{"formula": "AlAgB4", "sg": "Immm, orthorhombic", "xc": "MVS", "D(E) averaged from about 0.2 eV below to about 0.2 eV above E_F [states/eV per atom]": 0.168}
{"formula": "Sn3In", "sg": "I4/mmm, tetragonal", "xc": "MS1", "remark": "doubtful", "D(E) averaged from about 0.2 eV below to about 0.2 eV above E_F [states/eV per atom]": 0.419}
{"formula": "MoCo", "sg": "Pm-3m, cubic", "xc": "HSE12s", "remark": "not the ground state", "D(E) averaged from about 0.2 eV below to about 0.2 eV above E_F [states/eV per atom]": 0.588, "spin polarization near E_F [%]": 2.58, "largest on-site spin moment [Bohr magnetons]": 2.131}
{"formula": "ReNiPdSe6", "sg": "P312", "xc": "HSE06 hybrid DFT", "D(E) averaged from about 0.2 eV below to about 0.2 eV above E_F [states/eV per atom]": 0.608}
{"formula": "β1-Ni3Si", "xc": "OFR2", "D(E) averaged from about 0.2 eV below to about 0.2 eV above E_F [states/eV per atom]": 0.559, "⟨v_F⟩ [10⁵ m/s]": 1.525}
{"formula": "AlCuNiIr", "sg": "F-43m, cubic", "xc": "r2SCAN meta-GGA", "D(E) averaged from about 0.2 eV below to about 0.2 eV above E_F [states/eV per atom]": 0.432, "⟨v_F⟩ [10⁵ m/s]": 4.718, "intraband plasma frequency ω_p (isotropic average) [eV]": 5.202, "⟨ρλ⟩ (orientational average) [10⁻¹⁶ Ω m²]": 11.33}
{"formula": "CuBaAs2", "sg": "Cmcm, orthorhombic", "case": "-0.5% biaxial strain in the (001) plane", "xc": "HSE12", "D(E) averaged from about 0.2 eV below to about 0.2 eV above E_F [states/eV per atom]": 0.202}
{"formula": "AlMo3", "sg": "Immm, orthorhombic", "xc": "r2SCAN+SOC", "D(E) averaged from about 0.2 eV below to about 0.2 eV above E_F [states/eV per atom]": 0.706, "⟨v_F⟩ [10⁵ m/s]": 3.862}
{"formula": "AlV5", "sg": "P4/mmm, tetragonal", "xc": "WC", "D(E) averaged from about 0.2 eV below to about 0.2 eV above E_F [states/eV per atom]": 1.010}
{"formula": "GaIn2N2As", "sg": "P3m1, trigonal", "xc": "LDA+SOC", "D(E) averaged from about 0.2 eV below to about 0.2 eV above E_F [states/eV per atom]": 0.087}
{"formula": "PdTaSi", "sg": "P-62m, hexagonal", "case": "on the lattice of ZrPdSi", "xc": "HSE06 hybrid DFT", "D(E) averaged from about 0.2 eV below to about 0.2 eV above E_F [states/eV per atom]": 0.707}
{"formula": "LaIrGe2Sn", "sg": "I4mm, tetragonal", "xc": "HSE06 hybrid DFT", "D(E) averaged from about 0.2 eV below to about 0.2 eV above E_F [states/eV per atom]": 0.279, "arithmetic mean of the Voigt and Reuss shear moduli [GPa]": 46.53, "aggregate Young's modulus Y (VRH) [GPa]": 122.0, "c11 [GPa]": 190.4, "c12 [GPa]": 65.49, "c13 [GPa]": 70.57}
{"formula": "Si4GeSn3", "sg": "Cmm2", "case": "+4.5% biaxial strain in the (001) plane, other dimensions held", "xc": "TPSS", "D(E) averaged from about 0.2 eV below to about 0.2 eV above E_F [states/eV per atom]": 0.040}
{"formula": "La3As2S", "sg": "P-3m1", "xc": "mBEEF", "D(E) averaged from about 0.2 eV below to about 0.2 eV above E_F [states/eV per atom]": 0.336}
{"formula": "Rh3Au", "sg": "P-6m2, hexagonal", "xc": "AM05", "D(E) averaged from about 0.2 eV below to about 0.2 eV above E_F [states/eV per atom]": 1.635, "⟨v_F⟩ [10⁵ m/s]": 2.947}
{"formula": "Zn3SeC3", "sg": "P-6m2", "xc": "HISS", "D(E) averaged from about 0.2 eV below to about 0.2 eV above E_F [states/eV per atom]": 0.100}
{"formula": "Mn3Nb2V", "sg": "P4/mmm, tetragonal", "case": "on the lattice of TaNb2Mn3", "xc": "MS-PBEl", "D(E) averaged from about 0.2 eV below to about 0.2 eV above E_F [states/eV per atom]": 0.334}
{"formula": "HfTaSnSe6", "sg": "P3m1", "xc": "rVV10", "D(E) averaged from about 0.2 eV below to about 0.2 eV above E_F [states/eV per atom]": 0.310, "arithmetic mean of the Voigt and Reuss shear moduli [GPa]": 21.48, "aggregate Young's modulus Y (VRH) [GPa]": 53.99, "c11 [GPa]": 108.7, "c12 [GPa]": 27.73, "c13 [GPa]": 13.48}
{"formula": "GaNi4Nb", "sg": "C2/m, monoclinic", "case": "+2% biaxial strain in the (010) plane, other dimensions held", "xc": "r2SCAN-L", "D(E) averaged from about 0.2 eV below to about 0.2 eV above E_F [states/eV per atom]": 0.742}
{"formula": "RuIrCaGe2", "sg": "I-4m2, tetragonal", "xc": "r2SCAN+rVV10", "D(E) averaged from about 0.2 eV below to about 0.2 eV above E_F [states/eV per atom]": 0.460}
{"formula": "AlPdSrBa", "sg": "R3m, rhombohedral", "xc": "HSEsol", "D(E) averaged from about 0.2 eV below to about 0.2 eV above E_F [states/eV per atom]": 0.800, "⟨v_F⟩ [10⁵ m/s]": 3.997}
{"formula": "Ru2C", "sg": "Pnnm, orthorhombic", "case": "on the lattice of Co2C", "xc": "rMS-RPBEl", "D(E) averaged from about 0.2 eV below to about 0.2 eV above E_F [states/eV per atom]": 0.795}
{"formula": "Ni2SrSi2N", "sg": "I4/mmm, tetragonal", "xc": "HSE06 hybrid DFT", "D(E) averaged from about 0.2 eV below to about 0.2 eV above E_F [states/eV per atom]": 0.236, "arithmetic mean of the Voigt and Reuss shear moduli [GPa]": 61.90, "aggregate Young's modulus Y (VRH) [GPa]": 161.0, "c11 [GPa]": 167.4, "c12 [GPa]": 96.67, "c13 [GPa]": 106.1}
{"formula": "CaMgGe2Al", "sg": "I-4m2, tetragonal", "xc": "DFT (PBEsol)", "D(E) averaged from about 0.2 eV below to about 0.2 eV above E_F [states/eV per atom]": 0.319, "intraband plasma frequency ω_p (isotropic average) [eV]": 4.908, "in-plane Drude plasma frequency [eV]": 3.518, "unscreened plasma frequency along c [eV]": 6.892, "⟨ρλ⟩ (orientational average) [10⁻¹⁶ Ω m²]": 16.73, "in-plane ρλ product [10⁻¹⁶ Ω m²]": 30.05}
{"formula": "Hf3Se2", "sg": "I4/mmm, tetragonal", "xc": "LAK", "D(E) averaged from about 0.2 eV below to about 0.2 eV above E_F [states/eV per atom]": 0.279}
{"formula": "anti-ThCr2Si2-type BiGd2O2", "case": "+0.5% uniaxial strain along [001]", "xc": "r2SCAN meta-GGA", "D(E) averaged from about 0.2 eV below to about 0.2 eV above E_F [states/eV per atom]": 0.127, "spin polarization near E_F [%]": -3.29, "largest on-site spin moment [Bohr magnetons]": 6.914, "E_strain [meV per atom]": 0.148, "uniaxial stress σ (positive in tension) [GPa]": 0.482}
{"formula": "Ti3VSi2", "sg": "Cmmm", "xc": "SCAN", "D(E) averaged from about 0.2 eV below to about 0.2 eV above E_F [states/eV per atom]": 0.714}
{"formula": "TaTi3Ge2", "sg": "P-3m1, trigonal", "xc": "DFT (PBEsol)", "D(E) averaged from about 0.2 eV below to about 0.2 eV above E_F [states/eV per atom]": 0.626, "arithmetic mean of the Voigt and Reuss shear moduli [GPa]": 69.54, "aggregate Young's modulus Y (VRH) [GPa]": 181.8, "c11 [GPa]": 258.8, "c12 [GPa]": 127.6, "c13 [GPa]": 91.37}
{"formula": "CaF2-type CoSi2", "xc": "r2SCAN meta-GGA", "D(E) averaged from about 0.2 eV below to about 0.2 eV above E_F [states/eV per atom]": 0.325, "⟨v_F⟩ [10⁵ m/s]": 7.856, "intraband plasma frequency ω_p (isotropic average) [eV]": 6.552, "⟨ρλ⟩ (orientational average) [10⁻¹⁶ Ω m²]": 9.338, "measured": "plasma energy 5.8 eV (optical)"}
{"formula": "Ga2MoVHf2", "sg": "P-4m2, tetragonal", "xc": "DFT-LDA", "D(E) averaged from about 0.2 eV below to about 0.2 eV above E_F [states/eV per atom]": 0.573}
{"formula": "TaTiW6", "sg": "P4/mmm", "xc": "mBEEF", "remark": "doubtful", "D(E) averaged from about 0.2 eV below to about 0.2 eV above E_F [states/eV per atom]": 0.505}
{"formula": "Mn2LaO6", "sg": "P-31m, trigonal", "xc": "BEEF-vdW", "D(E) averaged from about 0.2 eV below to about 0.2 eV above E_F [states/eV per atom]": 0.517, "spin polarization near E_F [%]": 100, "largest on-site spin moment [Bohr magnetons]": 2.449}